crystal & case & theory & remark & result \\
\hline
rearranged form of amorphous SiO2 with F & one impact of a neutral 35 eV Ar atom, incident along the normal, aimed at a point 0.1 Å from the middle of the widest gap between the top atoms, on a line that passes 1.84 Å from F 0.5 Å below the top and 1.56 Å from O 1.2 Å below the top, slab at 0 K, depths below the host's highest atom, negative above it & r2SCAN molecular dynamics & one trajectory, not a mean; a learned potential made the glass & projectile depth in the 1 fs snapshot -2.16 Å; projectile depth in the 6 fs snapshot -1.51 Å; projectile depth in the 11 fs snapshot -0.87 Å; projectile depth in the 16.1 fs snapshot -0.22 Å; projectile depth in the 21.6 fs snapshot 0.42 Å; projectile depth in the 27.3 fs snapshot 1.05 Å \\
In-Ga-Zn oxide (amorphous, 4:2:3 metal atomic ratio) & In atom (bonded to 5 O; 3.35 Å from the defect) at an O vacancy holding one H (charge -1; as H on metal; the missing O was bonded to 3 In; nearest metals In at 1.4 Å, In at 2.1 Å, In at 2.3 Å, Zn at 2.9 Å and Zn at 3.3 Å) & r2SCAN & not checked against measurements; a learned potential made the glass; it may ionize in a larger cell; metals trap two of the electrons, and in HSE06 such forms are almost never as stable as charge +1; without the cell's charged background, about 0.2 eV higher per unit of positive charge; with the core hole its sign may differ & initial-state ΔBE(In 1s) vs. the In mean in the defect-free film 0.14 eV; In 1s binding energy shift without final-state effects, relative to the same atom in the absence of the defect -0.04 eV \\